tetragonal ZrOTe [P4/nmm] by DFT-HSE06 => calculated band gap 1.26 eV
NdPdBi2 [P4/nmm] by r2SCAN+rVV10 => shear modulus 26 GPa, Young's modulus 70 GPa
hexagonal KZnSb [P63/mmc] by DFT-r2SCAN => shear modulus 21 GPa, Young's modulus 50 GPa
rhombohedral La3ScO6 [R-3] by G₀W₀@r2SCAN (with r2SCAN's spin-orbit coupling added) => calculated least direct gap by G0W0 with spin-orbit coupling 6.48 eV, calculated excess of the least direct gap over the band gap by G0W0 with spin-orbit coupling 0.00 eV
tetragonal BaMg2In2 [I4/mmm] by r2SCAN+rVV10 => formation energy -0.42 eV per atom
RbPbIO6 [P312] by DFT-HSE06 => volume 18.0 Å³ per atom
PbTi(BO3)2 [R-3] by DFT-r2SCAN => calculated Kane energy of the transition across the least direct gap 0.00 eV
orthorhombic TiMnZnGa [Pmmm] by r2SCAN, with independent particles => film's extinction coefficient k at 193 nm 2.58, film's refractive index n at 193 nm 1.57
CdInSbSe [R3m] by r2SCAN+rVV10 => lattice thermal conductivity in its best direction at 300 K by the Boltzmann equation in r2SCAN 5.96 W/(m K)
tetragonal MgNi4Al8(100) slab [I4/mmm], spin-paired calculation by DFT-r2SCAN => surface energy 1.38 J/m²
monoclinic Sr7Mn4O13 [P21/c] by r2SCAN+U => largest atomic moment 3.10 μB, magnetisation 0.00 T, lead of parallel spins over the best other order -106 meV per magnetic atom
triclinic Mg9V10O24 [P-1] by r2SCAN+U => density 4.07 g/cm³, energy above competing phases 87 meV/atom
orthorhombic Na3Ag2In9 [Immm] by DFT-r2SCAN => density 6.30 g/cm³, energy above competing phases 11 meV/atom, cohesive energy 2.35 eV/atom, states at Fermi level 0.33 per eV per atom
Cr5Se6S2 [C2/m], wavelength: 633, thickness: 10 by r2SCAN, from the optical spectrum => plasma energy of the free electrons 1.65 eV
Fe3Al2B2 [Cmmm], (061) surface by DFT-r2SCAN => surface energy 1.96 J/m²
tetragonal MgCdSe2 [P-4m2], temperature: 300 by DFT-HSE06 => lattice thermal conductivity in its best direction at 300 K by the Boltzmann equation in HSE06 8.72 W/(m K), mean lattice thermal conductivity with one isotope of each element at 300 K by the Boltzmann equation in HSE06 8.54 W/(m K), share of the heat-carrying phonons' scattering that is by four-phonon collisions at 300 K by the Boltzmann equation in HSE06 18.9 %, free path beyond which half of the heat is carried at 300 K by the Boltzmann equation in HSE06 94.8 nm, lattice thermal conductivity along a at 300 K by the Boltzmann equation in HSE06 8.72 W/(m K), lattice thermal conductivity along b at 300 K by the Boltzmann equation in HSE06 8.72 W/(m K)
rhombohedral Ti5Si2N3 [R-3m] by DFT-r2SCAN => phonon-limited resistivity at 300 K along the best direction 23.19 μΩ cm
orthorhombic MgAl2SiN4 [Pmn21] by DFT-HSE06 => calculated band gap 5.69 eV
monoclinic Lu3CO2(100) slab [C2/c] by DFT-r2SCAN => surface energy 1.49 J/m²
orthorhombic strontium zincate [Pnma] by Boltzmann equation in r2SCAN => share of the lattice thermal conductivity that is tunnelling between modes at 300 K by the Boltzmann equation in r2SCAN 6.00 %, ratio of the best direction's lattice thermal conductivity to the worst's at 300 K by the Boltzmann equation in r2SCAN 1.67, lattice thermal conductivity in its worst direction at 300 K by the Boltzmann equation in r2SCAN 3.89 W/(m K), mean width of the phonons, as a share of their frequency, at 300 K by the Boltzmann equation in r2SCAN 2.70 %, mean lattice thermal conductivity at 300 K by the Boltzmann equation in r2SCAN 5.21 W/(m K), mean lattice thermal conductivity in r2SCAN at 300 K in grains of 20 nm 2.69 W/(m K)
monoclinic CuTaO3 [C2/m] by Boltzmann equation in the hybrid HSE06 => share of the lattice thermal conductivity that is tunnelling between modes at 300 K by the Boltzmann equation in HSE06 7.01 %, ratio of the best direction's lattice thermal conductivity to the worst's at 300 K by the Boltzmann equation in HSE06 2.73, lattice thermal conductivity in its worst direction at 300 K by the Boltzmann equation in HSE06 2.53 W/(m K), mean width of the phonons, as a share of their frequency, at 300 K by the Boltzmann equation in HSE06 2.33 %, mean lattice thermal conductivity at 300 K by the Boltzmann equation in HSE06 4.33 W/(m K), mean lattice thermal conductivity in HSE06 at 300 K in grains of 20 nm 1.62 W/(m K)
tetragonal Ba2YCu3O6 by HSE06, on the structure from r2SCAN+U, of the electrons alone, at long wavelengths => refractive index 2.137, birefringence 0.184
tellurobismuthite (dibismuth tritelluride), temperature: 600, bands: hse06, carriers: holes, doping: 19 by phonons at Γ and the response to a field (r2SCAN+rVV10) => static permittivity, as AMSET was given it 73.5, polar phonon's effective energy 16 meV
monoclinic NbV3O8 [Cm] by r2SCAN+U => free path beyond which half of the heat is carried at 300 K by the Boltzmann equation in r2SCAN+U 36.2 nm, share of the heat-carrying phonons' scattering that is by four-phonon collisions at 300 K by the Boltzmann equation in r2SCAN+U 6.9 %